{"compound": "cubic diamond (carbon)", "system": "As at a substitutional site (AsC), total magnetization (μB): 0 for q = +1, 1 for q = 0", "method": "HISS + one-dimensional multiphonon theory with HSE06 coupling", "remark": "from an extrapolated curve; near or past the s-wave limit, so it only shows fast capture; such values missed their lab check badly, and real capture can be far faster", "electron capture cross section by direct multiphonon emission at 300 K for the defect in charge state +1 [cm²]": 2.5e-13}
{"compound": "monoclinic hafnium oxide", "space_group": "P21/c", "system": "Ag incorporated on the Hf sublattice (AgHf), total magnetization (μB): 1 for q = 0, 0 for q = -1", "method": "DD-r2SCAN + one-dimensional multiphonon theory with HSE06 coupling", "remark": "one charge is never the lowest (negative U); the host also self-traps holes; from an extrapolated curve; other routes probably dominate; such values missed their lab check badly, and real capture can be far faster", "direct multiphonon hole capture cross-section at 300 K, charge state -1 [cm²]": 7.4e-15}
{"compound": "4H-SiC", "space_group": "P63mc", "system": "interstitial C, net spin 0 μB at charge +2 and 1 μB at charge +1", "method": "HISS + one-dimensional multiphonon theory with HSE06 coupling", "remark": "from an extrapolated curve; other routes probably dominate; such values missed their lab check badly, and real capture can be far faster", "electron capture cross section by direct multiphonon emission at 300 K for the defect in charge state +2 [cm²]": 2.6e-24}
{"compound": "alpha-alumina", "system": "Se incorporated on the O sublattice (SeO), net spin 1 μB at charge +3 and 0 μB at charge +2, in a metastable form at charge +3 and +2", "method": "HSE06 + one-dimensional multiphonon theory", "remark": "one charge is never the lowest (negative U); one vibration describes it poorly; the repulsion is overstated; depends on where the coupling is taken; such values missed their lab check badly, and real capture can be far faster", "direct multiphonon hole capture cross-section at 300 K, charge state +2 [cm²]": 1.9e-20, "direct multiphonon hole capture cross-section at 150 K, charge state +2 [cm²]": 4.5e-22, "direct multiphonon hole capture cross-section at 450 K, charge state +2 [cm²]": 1.2e-19, "direct multiphonon hole capture coefficient at 300 K for the defect in charge state +2 [cm³/s]": 1.5e-13, "local Arrhenius activation energy of the cross-section for capturing a hole at charge +2, near 300 K [eV]": 0.12}
{"compound": "gallium nitride (GaN)", "system": "Ga vacancy defect (VGa), total magnetization (μB): 2 for q = -1, 1 for q = -2", "method": "HISS + one-dimensional multiphonon theory with HSE06 coupling", "remark": "from an extrapolated curve; such values missed their lab check badly, and real capture can be far faster", "electron capture cross section by direct multiphonon emission at 300 K for the defect in charge state -1 [cm²]": 2.6e-23}
{"compound": "InGaZnO4 (IGZO)", "space_group": "P2/m", "system": "Tc atom occupying a Ga lattice site, with its cations ordered, net spin 2 μB at charge +2 and 3 μB at charge +1", "method": "HISS + one-dimensional multiphonon theory with HSE06 coupling", "remark": "a lower electronic state was found; such values missed their lab check badly, and real capture can be far faster", "direct multiphonon hole capture cross-section at 300 K, charge state +1 [cm²]": 4.5e-21}
{"compound": "beta-Si3N4", "space_group": "P63/m", "system": "Os on Si's site, net spin 1 μB at charge -1 and 0 μB at charge -2, in a metastable form at charge -1", "method": "HSE06 + one-dimensional multiphonon theory", "remark": "one charge is never the lowest (negative U); the spin is unsure; from an extrapolated curve; other routes probably dominate; such values missed their lab check badly, and real capture can be far faster", "direct multiphonon hole capture cross-section at 300 K, charge state -2 [cm²]": 3.7e-17, "direct multiphonon hole capture cross-section at 150 K, charge state -2 [cm²]": 3.1e-17, "direct multiphonon hole capture cross-section at 450 K, charge state -2 [cm²]": 6.2e-17, "direct multiphonon hole capture coefficient at 300 K for the defect in charge state -2 [cm³/s]": 4.2e-10, "local Arrhenius activation energy of the cross-section for capturing a hole at charge -2, near 300 K [eV]": 0.02}
{"compound": "α-quartz SiO2", "space_group": "P3221", "system": "Be on Si's site, net spin 1 μB at charge +1 and 0 μB at charge 0", "method": "DD-r2SCAN + one-dimensional multiphonon theory with HSE06 coupling", "remark": "the same atoms are lower as another defect; the spin is unsure; from an extrapolated curve; such values missed their lab check badly, and real capture can be far faster", "direct multiphonon hole capture cross-section at 300 K, charge state 0 [cm²]": 5.5e-16}